DFT results

According to CHGNet 0.3.0 (machine-learned potential), MoTa4Zr (Amm2, no. 38) has a cell volume per atom of 19 Å³ per atom.

At the rSCAN level, Br4CdNa2 (Cmmm, no. 65) (uniaxially strained by -1.5% along [001]) shows a median energy of optical excitations of 8.803 eV, a ΔE vs. the undeformed cell of 0.870 meV/atom and a tension-positive uniaxial stress of -0.614 GPa.

According to evGW0@PBEsol, wurtz-stannite CdCu2Se4Si has a calculated minimum direct band gap of 1.153 eV and a median energy of optical excitations of 5.289 eV.

According to MACE-MPA-0 (machine-learned potential), Ba2ClNaO6 (Fm-3m, no. 225) has an E_form of -1.2 eV per atom.

According to LDA, ordered Cd0.75Hg0.25S0.75Se0.25 (P4/mmm, no. 123) has a calculated band gap of 0.0 eV.

According to HSEsol, FePd2Zr (I4/mmm, no. 139) (remark: without LO-TO splitting) has an ω_max(Γ) of 237 cm⁻¹.

At the PBEsol level, OPZr3 (R-3, no. 148) (R-3-ordered, unlike-pair fraction 62%) shows a cell volume per atom of 17 Å³ per atom.

According to PBEsol, BiLa2Te2Y (Imm2, no. 44) (uniaxially strained by +2.4% along [001]) has a cell volume per atom of 32 Å³ per atom.

At the HSE03 level, Fe3SiTe2 (P63/mmc, no. 194) shows a magnetization M of 1.3 μB/atom.

According to rVV10, Si2SbTe2Se (Pm) has a lowest ω_opt(Γ) (< 0 if imaginary) of -30.93 cm⁻¹.

According to PET-OMat-S (machine-learned potential), Al4Co2CuRu (I4/mmm, no. 139) (-1.5% (001) biaxial strain) has a cell volume per atom of 12 Å³ per atom.

According to r²SCAN, MoNi7 (Fm-3m) has a cell volume per atom of 11 Å³ per atom.

According to PBEsol, RbKSnCl6 (I-4) has a VRH shear modulus G of 4.51 GPa, a VRH-averaged elastic modulus E of 12.01 GPa, a C11 of 21.12 GPa, a C12 of 5.73 GPa and a C13 of 9.14 GPa.

According to PBEsol, ordered Hf0.5Ti0.5WSi2 (Pmmm, no. 47) has an E_form of -0.3 eV per atom.

According to r²SCAN, VPt7 (Fm-3m) has a unit cell dimension a of 7.858 Å, a ρ_calc of 19.39 g/cm³, a mean nearest-neighbour (NN) spacing of 2.778 Å, a shortest center-to-vertex distance in the V coordination polyhedron of 2.778 Å and a maximum distance from V to its first-shell neighbors of 2.778 Å.

At the r2SCAN+D3(BJ) level, ordered GaSe0.5S0.5 (R3m, no. 160) (+1% (0001) biaxial strain) shows an effective mass of electrons of 0.18 m₀.

At the HSE06 level, NOTi4 (I41md, no. 109) shows a density of states within about 0.4 eV of the Fermi energy of 0.381 states/eV per atom.

At the BLYP level, As2BaCaHg (Cmc21, no. 36) shows a hole eff. mass (directional harmonic avg.) of 0.152 m₀.

According to HISS, A15 CoV3 (-2% (110) biaxial strain) has a cell volume per atom of 12 Å³ per atom.

At the MACE-MPA-0+D3(BJ) (machine-learned potential) level, HfZrMoTiO8 (P222) (+1.6% uniaxial strain along [010], other dimensions held) shows a ΔE vs. the undeformed cell of 2.948 meV/atom and a tension-positive uniaxial stress of 5.228 GPa.

At the PBEsol level, Sr2Nb2O7 (C2/m) shows a VRH shear modulus G of 23.36 GPa, a VRH-averaged elastic modulus E of 64.13 GPa, a Poisson's ratio (Hill) of 0.373, a longitudinal acoustic velocity (polycrystalline average) of 5.331 km/s and a shear sound speed (polycrystalline) of 2.400 km/s.

According to MS1, TiTa3B4 (Pmm2) (+2.4% uniaxial strain along [001]) has a density of states within about 0.2 eV of the Fermi energy of 0.242 states/eV per atom.

According to AM05, CaCu3InS4 (Ama2, no. 40) (remark: doubtful: it includes the strain energy of another functional's geometry) has an E_form of -0.6 eV per atom.

According to PBEsol, Al2Ba2O5 (P4/mmm, no. 123) has a bulk modulus B_0 of 138 GPa.